According to AM05, a (110) slab of tetragonal ordered InTe₀.₅Se₀.₅ [P4/mmm, tetragonal] (6.1 Å slab) has a work function of 4.51 eV. According to RPBE, a (100) slab of orthorhombic FeNiB₂ [Pmn2₁, orthorhombic] (6.1 Å slab) (remark: doubtful) has a work function of 4.92 eV. At the r2SCAN level, a (111) slab of simple cubic germanium (9.2 Å slab) shows a work function of 4.44 eV. As measured, Ge (Fd-3m) has a work function of 4.8 eV (single crystal, (111) face, 300 K, cleaved surface, photoelectric). According to PBE, a P_Te center (3-fold site) in a sheet of antimony tritelluride (16.7% P-doped) (remark: doubtful) has a work function of 5.01 eV.